First-principles data

crystal & symmetry & theory & result \\
\hline
HfLu2N3 & No. 164 & r2SCAN meta-GGA & density ρ 12.56 g/cm3; energy above the convex hull of competing phases 4 meV/atom; energy of cohesion 6.95 eV per atom; electronic DOS g(EF) 0.16 per eV per atom \\
Ca2MgO6W & No. 146 & r2SCAN+U & density ρ 5.46 g/cm3; energy above the convex hull of competing phases 23 meV/atom \\
OPdTeTh & No. 129 & HSE06 hybrid DFT & density ρ 10.51 g/cm3; energy above the convex hull of competing phases 42 meV/atom \\
Ba3F2O8Sr2 & No. 12 & r2SCAN meta-GGA & density ρ 5.22 g/cm3; energy above the convex hull of competing phases 18 meV/atom; energy of cohesion 4.78 eV per atom \\